Computed values

* PrGaO3 [Pnma]: r²SCAN V$_{zz}$(Ga) -0.58 ×10²¹ V/m², electric field gradient asymmetry η at the gallium nucleus 0.44, magnitude of e²qQ/h at the Ga site 2.41 MHz, Ga NQR frequency ν$_{NQR}$ (highest line) 1.24 MHz
* Ti$_6$CuC$_4$ [Cmcm]: r²SCAN Ti 3d projected DOS at the Fermi level (states/eV per Ti atom) 0.53, Cu 3d projected DOS at the Fermi level (states/eV per Cu atom) 0.15, C 2p projected DOS at the Fermi level (states/eV per C atom) 0.071
* Cu$_6$VWSe$_8$ [F$\bar{4}$3m]: r²SCAN energy above the ground-state hull 25 meV/atom, atomisation energy per atom 3.95 eV/atom, calculated density 5.84 g/cc, SOC-corrected formation energy -0.435 eV/atom
* TlUS3 [Pm-3m]: r2SCAN+rVV10 energy above the ground-state hull 56 meV/atom, atomisation energy per atom 4.71 eV/atom, calculated density 6.49 g/cc